compound, case, method, remark, result
N_O in amorphous In-Zn oxide (In:Zn = 2:1), "at an O site originally bonded to Zn at 1.96 Å, Zn at 2.04 Å, In at 2.13 Å, In at 2.20 Å", r²SCAN, "a learned potential made the glass; not checked against measurements, and a related check on crystals missed; one site in one model", "reaction energy E_r for occupying the vacant O site from ½N2 (charge state going from 0 to -1, electron chemical potential at the CBM, negative if downhill) 0.92 eV; reaction energy E_r for occupying the vacant O site from ½N2 (charge state going from +2 to -1, electron chemical potential at the CBM, negative if downhill) 2.01 eV"
N_O in amorphous Ga-Zn oxide (Ga:Zn = 2:1), "at an O site originally bonded to Ga at 1.94 Å, Zn at 1.97 Å, Zn at 1.98 Å, Ga at 2.13 Å", HSE06 (relaxed in HSE06), "a learned potential made the glass; not checked against measurements, and a related check on crystals missed; one site in one model", "reaction energy E_r for occupying the vacant O site from ½N2 (charge state going from 0 to -1, electron chemical potential at the CBM, negative if downhill) -1.25 eV; reaction energy E_r for occupying the vacant O site from ½N2 (charge state going from +2 to -1, electron chemical potential at the CBM, negative if downhill) -2.04 eV"
N on O's site in amorphous InGaZnO4 of low density (5.53 g/cm³), mean over sites, HISS, "a learned potential made the glass; not checked against measurements, and a related check on crystals missed; the sites that gave a value needn't be typical", "reaction energy E_r for occupying the vacant O site from ½N2 (charge state going from 0 to -1, electron chemical potential at the CBM, negative if downhill) 0.01 eV; reaction energy E_r for occupying the vacant O site from ½N2 (charge state going from +2 to -1, electron chemical potential at the CBM, negative if downhill) -0.97 eV"
"nitrogen incorporated in place of oxygen in an amorphous oxide of In, Ga and Zn in the atomic ratio 1:2:1", mean over sites, HSE06 (relaxed in HSE06), "a learned potential made the glass; not checked against measurements, and a related check on crystals missed; the sites that gave a value needn't be typical", "reaction energy E_r for occupying the vacant O site from ½N2 (charge state going from 0 to -1, electron chemical potential at the CBM, negative if downhill) 0.08 eV; reaction energy E_r for occupying the vacant O site from ½N2 (charge state going from +2 to -1, electron chemical potential at the CBM, negative if downhill) -0.33 eV"
N_O in amorphous In-Ga oxide (In:Ga = 1:5), "at an O site originally bonded to Ga at 1.89 Å, Ga at 1.93 Å, Ga at 2.06 Å, Ga at 2.28 Å", HSE06, "a learned potential made the glass; not checked against measurements, and a related check on crystals missed; one site in one model", "reaction energy E_r for occupying the vacant O site from ½N2 (charge state going from 0 to -1, electron chemical potential at the CBM, negative if downhill) -0.13 eV; reaction energy E_r for occupying the vacant O site from ½N2 (charge state going from +2 to -1, electron chemical potential at the CBM, negative if downhill) 0.16 eV"
"nitrogen incorporated in place of oxygen in an amorphous oxide of In, Ga and Zn in the atomic ratio 2:1:2", "at an O site originally bonded to Ga at 1.82 Å, Ga at 1.85 Å, Zn at 1.98 Å", HSE06, "a learned potential made the glass; not checked against measurements, and a related check on crystals missed; one site in one model", "reaction energy E_r for occupying the vacant O site from ½N2 (charge state going from 0 to -1, electron chemical potential at the CBM, negative if downhill) 0.22 eV; reaction energy E_r for occupying the vacant O site from ½N2 (charge state going from +2 to -1, electron chemical potential at the CBM, negative if downhill) 0.76 eV"
"fluorine incorporated in place of oxygen in an amorphous oxide of In, Ga and Zn in the atomic ratio 1:1:2", "at an O site originally bonded to Zn at 1.92 Å, Zn at 1.95 Å, In at 2.11 Å", HSE06, a learned potential made the glass; not checked against measurements; one site in one model, "reaction energy E_r for occupying the vacant O site from ½F2 (charge state going from 0 to +1, electron chemical potential at the CBM, negative if downhill) -4.10 eV; reaction energy E_r for occupying the vacant O site from ½F2 (charge state going from +2 to +1, electron chemical potential at the CBM, negative if downhill) -4.37 eV"
"chlorine incorporated in place of oxygen in an amorphous oxide of In, Ga and Zn in the atomic ratio 1:3:6", mean over sites, r²SCAN, a learned potential made the glass; not checked against measurements, "reaction energy E_r for occupying the vacant O site from ½Cl2 (charge state going from 0 to +1, electron chemical potential at the CBM, negative if downhill) -2.20 eV; reaction energy E_r for occupying the vacant O site from ½Cl2 (charge state going from +2 to +1, electron chemical potential at the CBM, negative if downhill) -2.29 eV"
"nitrogen incorporated in place of oxygen in an amorphous oxide of In, Ga and Zn in the atomic ratio 4:1:1", "at an O site originally bonded to Zn at 2.02 Å, In at 2.16 Å, In at 2.16 Å, In at 2.39 Å", HSE06, "a learned potential made the glass; not checked against measurements, and a related check on crystals missed; one site in one model", "reaction energy E_r for occupying the vacant O site from ½N2 (charge state going from 0 to -1, electron chemical potential at the CBM, negative if downhill) 0.65 eV; reaction energy E_r for occupying the vacant O site from ½N2 (charge state going from +2 to -1, electron chemical potential at the CBM, negative if downhill) 1.15 eV"
Cl on O's site in amorphous Ga-Zn oxide (Ga:Zn = 1:1), "at an O site originally bonded to Ga at 1.92 Å, Ga at 1.96 Å, Zn at 2.00 Å, Zn at 2.21 Å", DD-PBE0, a learned potential made the glass; not checked against measurements; one site in one model, "reaction energy E_r for occupying the vacant O site from ½Cl2 (charge state going from 0 to +1, electron chemical potential at the CBM, negative if downhill) -2.02 eV; reaction energy E_r for occupying the vacant O site from ½Cl2 (charge state going from +2 to +1, electron chemical potential at the CBM, negative if downhill) -3.90 eV"
F_O in amorphous In-Zn oxide (In:Zn = 5:1), "at an O site originally bonded to In at 2.08 Å, In at 2.13 Å, In at 2.17 Å, In at 2.27 Å", HSE06, a learned potential made the glass; not checked against measurements; one site in one model; includes a lasting rearrangement of the glass, "reaction energy E_r for occupying the vacant O site from ½F2 (charge state going from 0 to +1, electron chemical potential at the CBM, negative if downhill) -4.89 eV; reaction energy E_r for occupying the vacant O site from ½F2 (charge state going from +2 to +1, electron chemical potential at the CBM, negative if downhill) -4.07 eV"
Cl_O in amorphous Ga-Zn oxide (Ga:Zn = 1:5), mean over sites, DD-PBE0, a learned potential made the glass; not checked against measurements, "reaction energy E_r for occupying the vacant O site from ½Cl2 (charge state going from 0 to +1, electron chemical potential at the CBM, negative if downhill) -1.12 eV; reaction energy E_r for occupying the vacant O site from ½Cl2 (charge state going from +2 to +1, electron chemical potential at the CBM, negative if downhill) -2.98 eV"